Calculated properties

compound  case  theory  remark  Gibbs free energy of association of the separated reactants into the reactant complex at 25 °C [kJ mol⁻¹]  Gibbs energy of the first transition state relative to the separated reactants (Si-O forms, Ge-Si breaks and 2 H transfers, 25 °C) [kJ/mol]  G(intermediate) − G(separated reactants) at 25 °C (bond cleaved, no new bond in its place) [kJ mol⁻¹]  Gibbs energy of the second transition state relative to the separated reactants (Ge-O forms, O-O breaks and 2 H transfers, 25 °C) [kJ/mol]  free energy of the product complex with respect to the isolated reactants at 25 °C [kJ mol⁻¹]
the aqueous oxidation of the Ge-Si bond of Ge(SiH3)(OH)2-SiH3 (a cluster model of SiGe) by H2O2 with HCl  3 further explicit waters, etchant at 1 mol/L, its parts already together, multistep oxidation  ωB97M-V/C-PCM//B3LYP-D4  this method missed its lab check  -3.4  75.7  -13.4  48.8  -449.5